Simulation summary

Calculations on InPd8B (0001) (P-3m1) (slab: large) with RPBE yield an E_ads(C) from RPBE of 4.03 eV, an E_ads of CH3 (RPBE) of 1.01 eV and a C adsorption energy minus CH3 adsorption energy (RPBE) of 3.02 eV.
With RPBE, we obtain for PtSbTe (1 0 0) (P213) an E_ads(C) from RPBE of 4.54 eV, an E_ads of CH3 (RPBE) of 1.02 eV and a C adsorption energy minus CH3 adsorption energy (RPBE) of 3.52 eV.
Calculations on the (11-21) surface of YPtPb (P-62m) with RPBE yield an E_ads(C) from RPBE of 3.13 eV, an E_ads of CH3 (RPBE) of 0.79 eV and a C adsorption energy minus CH3 adsorption energy (RPBE) of 2.33 eV.
With RPBE, we obtain for Pd5B2 (1 0 0) (C2/c) an E_ads(C) from RPBE of 3.10 eV, an E_ads of CH3 (RPBE) of 0.68 eV and a C adsorption energy minus CH3 adsorption energy (RPBE) of 2.42 eV.
With RPBE, we obtain for the (001) surface of KRh2As2 (I4/mmm) an E_ads(C) from RPBE of 5.20 eV, an E_ads of CH3 (RPBE) of 1.68 eV and a C adsorption energy minus CH3 adsorption energy (RPBE) of 3.52 eV.
Calculations on Au5Ag6Pt19B4 (0001) (P31m) with RPBE yield an E_ads(C) from RPBE of 3.94 eV, an E_ads of CH3 (RPBE) of 1.02 eV and a C adsorption energy minus CH3 adsorption energy (RPBE) of 2.91 eV.
Calculations on Ni2SbTe2 (0001) (P63/mmc) with RPBE yield an E_ads(C) from RPBE of 4.83 eV, an E_ads(O) from RPBE of 2.22 eV and a RPBE adsorption energy difference E_ads(C) − E_ads(O) of 2.61 eV.
Calculations on indium triphosphide (0001) (R-3m) with RPBE yield an E_ads(C) from RPBE of 4.01 eV.
Calculations on Ir2SnTe2S (0 0 1) (P21) with RPBE yield an E_ads(C) from RPBE of 3.44 eV.
With RPBE, we obtain for Al2Ga7Ta3 (1 0 0) (C2/m) an E_ads(C) from RPBE of 2.70 eV.
With RPBE, we obtain for the (20-21) surface of SmPd6Ge4 (P-6m2) an E_ads(C) from RPBE of 3.02 eV, an E_ads of CH3 (RPBE) of 0.44 eV and a C adsorption energy minus CH3 adsorption energy (RPBE) of 2.59 eV.
With RPBE, we obtain for Sn6NiLu2 (0 1 0) (Cmmm) an E_ads(C) from RPBE of 2.61 eV, an E_ads of CH3 (RPBE) of 0.44 eV and a C adsorption energy minus CH3 adsorption energy (RPBE) of 2.17 eV.